DFT results

HSE predicts that NiV<sub>2</sub>In<sub>3</sub>Se<sub>6</sub> (P-62m) has a calculated band gap of 0.00 eV.
HSE predicts that anti-ThCr2Si2-type BiGd<sub>2</sub>O<sub>2</sub> (under biaxial strain of -2% in the (001) plane) has a calculated band gap of 0.00 eV.
HSE predicts that SnPdNi<sub>2</sub> (P6<sub>3</sub>/mmc) has a calculated band gap of 0.00 eV.
HSE gives Mg3ZnSe4 (I-42m) a calculated band gap of 3.29 eV.
HSE12+SOC gives L12 Ir<sub>3</sub>V (under 3 GPa) a calculated band gap of 0.00 eV.
LDA gives NbVCN (I4<sub>1</sub>md) a calculated band gap of 0.00 eV.
HISS predicts that AlCo<sub>2</sub>Si (Fm-3m) (under biaxial strain of +0.8% in the (110) plane) has a calculated band gap of 0.00 eV.
r²SCAN gives orthorhombic TaLaO<sub>4</sub> a calculated band gap of 3.84 eV.
LDA gives Al<sub>2</sub>Cu<sub>2</sub>Ru (Cm) a calculated band gap of 0.00 eV.
r²SCAN predicts that Ag<sub>4</sub>Cl<sub>3</sub>Br (Pm-3m) has a calculated band gap of 1.25 eV.
M05 gives Cd<sub>3</sub>Se<sub>2</sub>Te (Pmm2) (at the lattice parameters of Hg<sub>3</sub>Se<sub>2</sub>Te) a calculated band gap of 2.32 eV.
GGA-PBEsol predicts that CMo<sub>2</sub> (P-3m1) has a calculated band gap of 0.00 eV. As measured, CMo2 (hexagonal, L'3 type, P63/mmc) has a band gap of 0 eV (a metal, no gap).
HSE gives Ga<sub>4</sub>TeS<sub>3</sub>Se<sub>2</sub> (Cm) a calculated band gap of 2.73 eV.
optB88-vdW predicts that HgPSeS2 (C2/m) has a calculated band gap of 0.30 eV.
HSE gives ZnPd<sub>2</sub>Ta<sub>3</sub> (P4mm) a calculated band gap of 0.00 eV.
BEEF-vdW predicts that AuTaTi<sub>2</sub> (Ama2) has a calculated band gap of 0.00 eV.